Simulation summary

* NH₃* → NH₂* + H* on acac-precovered Mo(110) (2.3 acac/nm²), 1.75 nm² cell, acac: acetylacetonate: optB88-vdW//rev-vdW-DF2 (remark: the same calculation in rev-vdW-DF2 missed its lab check on clean surfaces' barriers; the layer rearranges into a lower form than its reference; the layer has a lower arrangement that the search missed) activation barrier for the back reaction starting from separately adsorbed products 1.54 eV